{"compound": "decomposition of surface-bound N2O to surface-bound N2 and oxygen adatom on Mo(110)", "method": "r2SCAN+rVV10//rev-vdW-DF2", "remark": "the same calculation in rev-vdW-DF2 missed its lab check; it probably has a faster way to split; no saddle, as the path falls straight to the products; a reactant or product has no intact minimum", "highest energy on the proposed pathway, relative to the vapor-phase reactant [eV]": -3.25}